Simulation summary

Calculations on ScCo2BC (Cmcm) with r2SCAN meta-GGA yield a magnitude of C_Q(Co) of 53.8 MHz, a position of the highest-frequency peak in the cobalt NQR spectrum of 10.9 MHz, a main component V_zz of the EFG tensor at B of 0.71 ×10²¹ V/m², an asymmetry parameter of the electric field gradient at B of 0.06, a magnitude of C_Q(B) of 0.694 MHz and a position of the highest-frequency peak in the boron NQR spectrum of 0.347 MHz.
With r2SCAN meta-GGA, we obtain for LaMnNiP₂ (I-4m2) a magnitude of C_Q(Mn) of 20.0 MHz, a position of the highest-frequency peak in the manganese NQR spectrum of 5.99 MHz, a main component V_zz of the EFG tensor at Ni of 2.45 ×10²¹ V/m², an asymmetry parameter of the electric field gradient at Ni of 0.00, a magnitude of C_Q(Ni) of 9.61 MHz and a position of the highest-frequency peak in the nickel NQR spectrum of 4.81 MHz.
With r2SCAN meta-GGA, we obtain for Co₃Rb₂S₄ (Ibam) a magnitude of C_Q(S) of 5.33 MHz and a position of the highest-frequency peak in the sulfur NQR spectrum of 2.70 MHz.
Calculations on As₂CoMg₂Ru (Ibam) with r2SCAN meta-GGA yield a magnitude of C_Q(Co) of 18.9 MHz, a position of the highest-frequency peak in the cobalt NQR spectrum of 3.99 MHz, a main component V_zz of the EFG tensor at Ru of -2.61 ×10²¹ V/m², an asymmetry parameter of the electric field gradient at Ru of 0.53, a magnitude of C_Q(Ru) of 29.0 MHz and a position of the highest-frequency peak in the ruthenium NQR spectrum of 8.28 MHz.
With r2SCAN meta-GGA, we obtain for TiCuIn2 (P4/mmm) a magnitude of C_Q(Cu) of 12.5 MHz, a position of the highest-frequency peak in the copper NQR spectrum of 6.25 MHz, a main component V_zz of the EFG tensor at In of 12.5 ×10²¹ V/m², an asymmetry parameter of the electric field gradient at In of 0.27, a magnitude of C_Q(In) of 233 MHz and a position of the highest-frequency peak in the indium NQR spectrum of 38.5 MHz.
Calculations on LaNiO₃ (R-3c) with r²SCAN+U yield a magnitude of C_Q(Ni) of 1.34 MHz, a position of the highest-frequency peak in the nickel NQR spectrum of 0.670 MHz, a main component V_zz of the EFG tensor at O of 11.7 ×10²¹ V/m², an asymmetry parameter of the electric field gradient at O of 0.02, a magnitude of C_Q(O) of 7.21 MHz and a position of the highest-frequency peak in the oxygen NQR spectrum of 2.16 MHz.
Calculations on NbIBrCl2 (Immm) with r²SCAN+rVV10 yield a magnitude of C_Q(I) of 516 MHz, a position of the highest-frequency peak in the iodine NQR spectrum of 155 MHz, a main component V_zz of the EFG tensor at Br of -22.8 ×10²¹ V/m², an asymmetry parameter of the electric field gradient at Br of 0.59, a magnitude of C_Q(Br) of 170 MHz and a position of the highest-frequency peak in the bromine NQR spectrum of 90.0 MHz.
Calculations on In2As (P-3m1) with r²SCAN+rVV10 yield a magnitude of C_Q(As) of 25.2 MHz and a position of the highest-frequency peak in the arsenic NQR spectrum of 12.6 MHz.
With r2SCAN meta-GGA, we obtain for Ge₆LuMn₆ (P6/mmm) a magnitude of C_Q(Mn) of 36.0 MHz and a position of the highest-frequency peak in the manganese NQR spectrum of 10.0 MHz.
With r2SCAN meta-GGA, we obtain for K2ScTe3O12 (R-3m) a magnitude of C_Q(Sc) of 1.07 MHz, a position of the highest-frequency peak in the scandium NQR spectrum of 0.229 MHz, a main component V_zz of the EFG tensor at Te of -22.8 ×10²¹ V/m² and an asymmetry parameter of the electric field gradient at Te of 0.19.
Calculations on Ga₂LaNiPt (P4/nmm) with r2SCAN meta-GGA yield a magnitude of C_Q(Ni) of 14.8 MHz and a position of the highest-frequency peak in the nickel NQR spectrum of 7.41 MHz.
With r2SCAN meta-GGA, we obtain for Ag₁₄CuIn (Amm2) a magnitude of C_Q(In) of 24.1 MHz and a position of the highest-frequency peak in the indium NQR spectrum of 3.92 MHz.
Calculations on C16H16CuN2S4 (P21/c) with r²SCAN+rVV10 yield a magnitude of C_Q(Cu) of 8.59 MHz and a position of the highest-frequency peak in the copper NQR spectrum of 4.30 MHz.
Calculations on HMg₂N (I4₁/amd) with r2SCAN meta-GGA yield a magnitude of C_Q(N) of 0.208 MHz, a position of the highest-frequency peak in the nitrogen NQR spectrum of 0.156 MHz, a main component V_zz of the EFG tensor at H of -0.32 ×10²¹ V/m², an asymmetry parameter of the electric field gradient at H of 0.00, a magnitude of C_Q(H) of 0.022 MHz and a position of the highest-frequency peak in the hydrogen NQR spectrum of 0.017 MHz.
Calculations on InPt₉Sc₂ (P4/mmm) with r2SCAN meta-GGA yield a magnitude of C_Q(In) of 29.4 MHz and a position of the highest-frequency peak in the indium NQR spectrum of 4.89 MHz.
With r2SCAN meta-GGA, we obtain for TiNbSn4 (I4/mcm) a magnitude of C_Q(Nb) of 38.7 MHz, a position of the highest-frequency peak in the niobium NQR spectrum of 6.45 MHz, a main component V_zz of the EFG tensor at Sn of -23.1 ×10²¹ V/m² and an asymmetry parameter of the electric field gradient at Sn of 0.40.